DFT results

Task: estimate the HSEsol result for a (100)-oriented CuRbTe surface in #129 (t_film = 4.7 Å).
Answer: computed smallest direct gap 1.282 eV

Task: estimate the r²SCAN+rVV10 result for a sheet of W3S4Se2 in Cm (2 layers).
Answer: computed smallest direct gap 1.602 eV

Task: estimate the r2SCAN meta-GGA result for a slab model of the (001) surface of Al9Rh2 (approx. thickness 9 Å, Pt instead of the outermost Al).
Answer: work function 4.57 eV

Q: What does r²SCAN+rVV10 give for a substitutional vanadium impurity at the Ti site in titanium orthosilicate in #65 (substitution level 1/4) (remark: doubtful: it includes the strain energy of another functional's geometry)?
A: The substitution energy is 1.91 eV.

Q: What does DFT (PBEsol) give for a neutral Pt vacancy defect (site 1 of 2) in AgPt3 in #65 (biaxial ε_∥ = +0.5% on (110), 32 atoms/cell)?
A: The mean outward shift of the defect site's first shell of neighbours is -0.032 Å and the largest shift of a host atom is 0.108 Å.

Q: What does DFT-LDA give for SSe2Zn3 in #36?
A: The computed band gap is 1.39 eV.

Q: What does HSE06@PBE give for a (11-20)-oriented CuPt-ordered AlAs2Ga surface (t_film = 8.0 Å)?
A: The ionization potential is 5.52 eV.

Task: estimate the Stillinger-Weber (force field) result for CdS2Zn in #115.
Answer: volume 22.2 Å³ per atom

Task: estimate the PBE+D4 result for neutral interstitial Li in β-trisilicon tetranitride in #176 (N-rich environment, 28 atoms per supercell) (remark: doubtful: it includes the strain energy of another functional's geometry).
Answer: defect formation energy 2.02 eV

Q: What does GW (G0W0@PBE) give for wurtzite aluminium nitride in #186?
A: The computed band gap is 5.81 eV.
Experimentally, AlN (P63mc) has a band gap of 5.9 eV (wurtzite, 300 K).

Task: estimate the r2SCAN meta-GGA result for AsH5O10P2 in #2 (remark: doubtful: it includes the strain energy of another functional's geometry).
Answer: energy of formation -1.62 eV per atom

Q: What does DFT (PBE) give for a (100)-oriented D022 titanium trialuminide surface in #139 (t_film = 9.6 Å)?
A: The mean distance to the nearest neighbour is 2.722 Å, the distance between the film's outermost nuclei is 7.798 Å and the shortest distance between two atoms is 2.703 Å.

Task: estimate the optB88-vdW result for V substituting for Mo in MoO3 in Pm-3m (1 in 8) (remark: doubtful: it includes the strain energy of another functional's geometry).
Answer: substitution energy 0.58 eV

Q: What does revPBE+D3 give for an ultrathin sheet of diindium trisulfide in #166 (3-layer-thick film)?
A: The electron affinity is 5.66 eV.

Q: What does PBEsol+U give for a substitutional Au impurity at the Zn site in GaO4TlZn in #160 (substitution level 1/4) (remark: doubtful)?
A: The net spin moment of the cell is 0.407 μB and the largest spin moment on one atom is 0.173 μB.

Task: estimate the DFT (PBE) result for a substitutional Se impurity at the As site (site 3 of 5) in Al8As5P3 in #8 (substitution level 1/10) (remark: doubtful).
Answer: net spin moment of the cell 0.278 μB and largest spin moment on one atom 0.005 μB